Compound & Space group & Case & Theory & Remark & E$_{form}$ [eV] \\
\hline
antifluorite Na$_2$O & - & neutral O vacancy (VO), 48-atom supercell, O-rich conditions & MACE-MPA-0+D3(BJ) (machine-learned potential) & - & 5.4 \\
TiHfSe$_4$ & P$\bar{3}$m1, #164 & neutral Hf vacancy (VHf), 24-atom host supercell, chemical potentials taken from the elemental phases & rev-vdW-DF2 & doubtful: it includes the strain energy of another functional's geometry & 6.4 \\
BaTiO3 & Pm & neutral Ba interstitial, 30-atom cell, from the pure elements & DFT-PBE & doubtful & 8.4 \\
LiB2C4 & Amm2 & neutral B-on-Li antisite, 28-atom cell, from the pure elements & DFT-r2SCAN & doubtful: it includes the strain energy of another functional's geometry & 1.8 \\
SnAl$_4$O$_8$ & C2/m, #12 & neutral O vacancy (VO) (next to 3 Al), 26-atom host supercell, chemical potentials taken from the elemental phases & PBE+D3(BJ) & doubtful: it includes the strain energy of another functional's geometry & 6.3 \\
Nb5Sb4 & I4/m & neutral O interstitial, 27-atom cell, from the pure elements & SevenNet-0 (machine-learned potential) & - & -3.5 \\
Mg3ZnO4 & R-3m & neutral H interstitial, 32-atom cell, from the pure elements & MACE-MPA-0 (machine-learned potential) & - & 2.1 \\
AgW$_3$ & Pm$\bar{3}$m, #221 & neutral Ag vacancy (VAg), 32-atom supercell, W-rich conditions & PET-MAD-S 1.6 (machine-learned potential) & - & 4.4 \\
AgCsF$_3$ & I4/mcm, #140 & neutral Ag vacancy (VAg), 30-atom host supercell, chemical potentials taken from the elemental phases & DFT (LDA) & doubtful: it includes the strain energy of another functional's geometry & 1.8 \\
rutile HfO$_2$ & P4$_2$/mnm, #136 & neutral Hf vacancy (VHf), 24-atom supercell, Hf-rich conditions & DFT-PBEsol & - & 17.7 \\
Al7P4As3 & R3m & neutral As vacancy (site 3 of 3), 42-atom cell, from the pure elements & DFT-r2SCAN & doubtful: it includes the strain energy of another functional's geometry & 4.6 \\
Zr$_3$HfO$_8$ & P$\bar{4}$2m, #111 & neutral Zr vacancy (VZr) (site 1 of 2), 24-atom host supercell, chemical potentials taken from the elemental phases & DFT-PBE & - & 15.9 \\
α-MoSi$_2$ & I4/mmm, #139 & neutral C interstitial defect (C$_{\mathrm{i}}$), 27-atom supercell, Si-rich conditions & DFT (LDA) & doubtful: it includes the strain energy of another functional's geometry & 4.2 \\
Rh$_3$Pt$_5$ & I4/mmm, #139 & neutral Rh vacancy (VRh) (next to 10 Pt and 2 Rh), 32-atom supercell, Pt-rich conditions & DFT-PBEsol & - & 1.0 \\
PbCa$_3$F$_8$ & P4/mmm, #123 & neutral Ca vacancy (VCa) (site 2 of 2), 24-atom host supercell, chemical potentials taken from the elemental phases & SevenNet-l3i5 (machine-learned potential) & - & 11.0 \\
GeBiSb$_3$Te$_7$ & P3m1, #156 & neutral Sb vacancy (VSb) (site 2 of 3), 36-atom host supercell, chemical potentials taken from the elemental phases & DFT-PBE & doubtful: it includes the strain energy of another functional's geometry & 1.6 \\
Ge$_3$SiO$_8$ & P2/m, #10 & neutral O vacancy (VO) (site 4 of 4), 48-atom host supercell, chemical potentials taken from the elemental phases & r²SCAN+D3(BJ)-ATM & doubtful: it includes the strain energy of another functional's geometry & 5.0 \\
Al$_4$PAs$_3$ & Pmm2, #25 & neutral P vacancy (VP), 32-atom host supercell, chemical potentials taken from the elemental phases & PET-OMat-S (machine-learned potential) & - & 3.9 \\
InGa4Al2Sb7 & Cm & neutral In-on-Ga antisite (site 4 of 4), 42-atom cell, from the pure elements & TPSS & doubtful: it includes the strain energy of another functional's geometry & 0.3 \\
WMo3S6Se2 & Cm & neutral S vacancy (site 3 of 6), 24-atom cell, from the pure elements & PBE+D3(BJ) & - & 3.4 \\
wurtzite AlAs & - & neutral Al vacancy (VAl), 36-atom supercell, Al-rich conditions & DFT-PBEsol & - & 3.9 \\
Cu$_2$Y & Imma, #74 & neutral Y vacancy (VY), 24-atom supercell, Y-rich conditions & DFT-r2SCAN & doubtful: it includes the strain energy of another functional's geometry & 2.9 \\
CaMgO$_2$ & R$\bar{3}$m, #166 & neutral O vacancy (VO), 28-atom host supercell, chemical potentials taken from the elemental phases & SevenNet-l3i5 (machine-learned potential) & - & 7.3 \\
BiSb$_3$Se$_3$Te$_3$ & Cm, #8 & neutral Bi antisite on the Se site (BiSe) (next to 3 Bi and 3 Sb), 30-atom host supercell, chemical potentials taken from the elemental phases & BLYP+D3 & doubtful: it includes the strain energy of another functional's geometry & 1.8 \\